* Na2PtH6 in Fm-3m: DFT-PBEsol density ρ 4.319 g/cc, mean NN distance 1.849 Å, cell length a 7.243 Å, average distance from the Na site to its 12 nearest neighbors 2.566 Å [expt.: a = 7.34 Å]
* LiTi2O4 spinel, (001) plane strained biaxially by +1.5%: DFT-PBE density ρ 3.628 g/cc, mean NN distance 2.009 Å, shortest center-to-vertex distance in the O coordination polyhedron 2.005 Å, largest O–ligand distance in the first coordination shell 2.030 Å, strain perpendicular to the (001) plane -1.456 %
* Ni2MnGa in Fm-3m: DFT-PBE density ρ 8.215 g/cc, mean NN distance 2.514 Å, cell length a 5.806 Å, average distance from the Ga site to its 8 nearest neighbors 2.514 Å [expt.: density 8.13 g/cm³ (single crystal), a = 5.83 Å (L2_1 Heusler)]
* MgGeO2 in Pnma: rev-vdW-DF2 density ρ 3.916 g/cc, mean NN distance 1.919 Å, cell length a 6.380 Å, lattice parameter b 3.397 Å, c-axis length 10.09 Å, average distance from the Mg site to its 5 nearest neighbors 2.054 Å
* PtSi (platinum silicide) in P6_3/mmc: DFT-PBEsol density ρ 11.83 g/cc, mean NN distance 2.513 Å, cell length a 3.705 Å, c-axis length 5.271 Å, shortest interatomic distance involving Pt 2.513 Å [expt.: PtSi (MnP type, Pnma): density 12.394 g/cm³ (X-ray density)]
* Co3PdFe2 in P3m1: DFT-PBEsol density ρ 9.437 g/cc, mean NN distance 2.452 Å, cell length a 2.571 Å, c-axis length 12.14 Å, average distance from the Fe site to its 12 nearest neighbors 2.519 Å
* La2FeScO6 in R-3: DFT-PBE (remark: not the ground state) density ρ 6.069 g/cc, mean NN distance 2.113 Å, cell length a 5.726 Å, c-axis length 13.72 Å, average distance from the Sc site to its 6 nearest neighbors 2.095 Å
* chalcopyrite CuGaTe2 in I-42d: DFT-PBE density ρ 5.699 g/cc, mean NN distance 2.617 Å, cell length a 6.098 Å, c-axis length 12.17 Å, average distance from the Te site to its 4 nearest neighbors 2.640 Å [expt.: density 5.99 g/cm³ (chalcopyrite), a = 6.016, c = 11.927 Å (chalcopyrite)]